Calculations on Li₄Si₃GeO₁₀ (#1) with LDA yield a heat of formation of -2.76 eV atom⁻¹.
Calculations on a sheet of GeSe2 (P-3m1) (1 layer) with r2SCAN (remark: doubtful: it includes the strain energy of another functional's geometry) yield a heat of formation of -0.15 eV atom⁻¹.
With MS2, we obtain for zinc-blende AlAs (F-43m) (remark: doubtful: it includes the strain energy of another functional's geometry) a heat of formation of -0.59 eV atom⁻¹. Experiment gives it a formation enthalpy of -0.6 eV/atom.
Calculations on GeO₂ (#1) with rVV10 (remark: doubtful: it includes the strain energy of another functional's geometry) yield a heat of formation of -1.51 eV atom⁻¹. Measurements on GeO2 (hexagonal, P3121) find a formation enthalpy of -551 kJ/mol (298 K).
With PET-MAD-S 1.6 (machine-learned potential), we obtain for AgZr2 (I4/mmm) a heat of formation of -0.10 eV atom⁻¹.
Calculations on a free-standing 2D crystal of MgSnGe₂O₄ with MACE-MPA-0 (machine-learned potential) yield a heat of formation of -1.51 eV atom⁻¹.
With MACE-MPA-0 (machine-learned potential), we obtain for Cd6SSe3Te2 (P3m1) a heat of formation of -0.57 eV atom⁻¹.
With r²SCAN+rVV10, we obtain for ZrSnS₂Se₂ (#6) (remark: doubtful: it includes the strain energy of another functional's geometry) a heat of formation of -1.05 eV atom⁻¹.
Calculations on TaWO4 (Cmmm) with PBEsol yield a heat of formation of -2.29 eV atom⁻¹.
With PBE+D4, we obtain for InAlN2 (P3m1) (remark: doubtful: it includes the strain energy of another functional's geometry) a heat of formation of -0.67 eV atom⁻¹.
With r²SCAN+D4, we obtain for a free-standing 2D crystal of Bi₄S₃Te₃ (#12) (1L nanosheet) (remark: doubtful: it includes the strain energy of another functional's geometry) a heat of formation of -0.31 eV atom⁻¹.
Calculations on Sn₂AsBr (#31) with PBE (remark: doubtful: it includes the strain energy of another functional's geometry) yield a heat of formation of -0.35 eV atom⁻¹.
With PBEsol, we obtain for Sn₃SiS₈ (#5) a heat of formation of -0.37 eV atom⁻¹.
Calculations on ZrSnSi₂O₈ (#71) with SevenNet-l3i5 (machine-learned potential) yield a heat of formation of -2.38 eV atom⁻¹.
Calculations on a free-standing 2D crystal of ZrS₂ (#186) (1L nanosheet) with PBE+D3(BJ) yield a heat of formation of -1.56 eV atom⁻¹.
Calculations on SnGeO4 (I41md) with PBE yield a heat of formation of -1.59 eV atom⁻¹.
Calculations on Hf2ZrC3 (P-3m1) with PBE yield a heat of formation of -0.97 eV atom⁻¹.
With SevenNet-0 (machine-learned potential), we obtain for a sheet of SbNbS4 (P2/m) (1 layer) (remark: doubtful: it includes the strain energy of another functional's geometry) a heat of formation of -0.57 eV atom⁻¹.
With PET-MAD-S 1.6+D3(BJ) (machine-learned potential), we obtain for Cs2Ga2Cl3F3 (R3m) a heat of formation of -2.22 eV atom⁻¹.
With optB88-vdW, we obtain for a free-standing 2D crystal of Ga₃P₃H₂ (#160) (1L nanosheet) (remark: doubtful: it includes the strain energy of another functional's geometry) a heat of formation of -0.19 eV atom⁻¹.
Calculations on a free-standing 2D crystal of MoReS₄ (#51) (1L nanosheet) with optB88-vdW yield a heat of formation of -0.74 eV atom⁻¹.
Calculations on FeNiB2 (Pmn21) with BLYP yield a heat of formation of -0.20 eV atom⁻¹.
With PBE, we obtain for CsMoFeP₂ (#119) a heat of formation of -0.41 eV atom⁻¹.
Calculations on HfWN₂ (#174) with r2SCAN yield a heat of formation of -1.20 eV atom⁻¹.